Computed values

a bilayer of H-WSTe (Te-W-S from the bottom) on WSe2 sliding from AbA BcB to AbA CaC stacking (stacking sequence read from the bottom up, capital letters denote anions, lattice-matched by strain) was studied in optB86b-vdW (remark: not checked against measurements), where its lattice parameter a equals 3.320 Å, its electrostatic potential step change (top − bottom, in vacuum) equals 71.1 mV and its magnitude of ΔP_2D/2 on switching (out-of-plane dipole per unit area) equals 0.315 pC/m.